Task: estimate the r2SCAN result for ErS2 [P21/c] (remark: without LO-TO splitting).
Answer: highest phonon wavenumber at q = 0 (without LO–TO splitting) 399 cm-1

Task: estimate the r2SCAN result for ordered MgSe0.5S0.5 [P-4m2] (temperature: 600 K).
Answer: upper cut-off frequency enclosing 50% of the integrated spectral thermal conductivity κ(ω) for 100 nm grains 74 cm-1 and upper cut-off frequency enclosing 90% of the integrated spectral thermal conductivity κ(ω) for 100 nm grains 151 cm-1